DFT results

With r²SCAN, we obtain for an O atom (bonded to 2 In and 2 Ga at 1.85 to 2.31 Å) in melt-quenched amorphous InGaZnO4 (quench rate 270 K/ps) (defect-free, quenched sample 5) (remark: such values missed their lab check; a learned potential made the glass) a ¹⁷O quadrupolar coupling constant C_Q of 2.67 MHz and an electric field gradient asymmetry parameter of 0.60.
With r2SCAN+rVV10, we obtain for the reaction 1/2 H2(g) → H(surface) on initially clean Ni(110) after adsorption of 1.5 H atoms per nm² (0.68 nm² cell) (remark: this method missed its lab check; its electronic state is in doubt) a mean ΔE_rxn from zero up to this coverage of -0.48 eV.
Calculations on CpH adsorbed on Ru(0001) with detailed balance with unit sticking on r2SCAN+rVV10//rev-vdW-DF2 (remark: the same calculation in rev-vdW-DF2 missed its lab check on binding energies) yield a log10(kd/s⁻¹) for desorption at 200 °C of -11.0, a log10(kd/s⁻¹) for desorption at 300 °C of -6.0 and a log10(kd/s⁻¹) for desorption at 400 °C of -2.5.
With r2SCAN+rVV10, we obtain for a single Ru adatom on the Mo_0.75Zn_0.25 top layer of Mo(110) (remark: the added element's arrangement is assumed) a shortest distance to an Mo atom at the transition state of the lowest-barrier hop of 2.19 Å, a zTS − z_top(clean) for the lowest-barrier hop of 1.59 Å, an atoms-in-molecules (AIM) charge at the saddle point of the minimum-barrier hop of -0.47 e and a Hirshfeld spin moment (absolute value) of the diffusing adatom at the top of the lowest hopping barrier of 0.21 Bohr magnetons.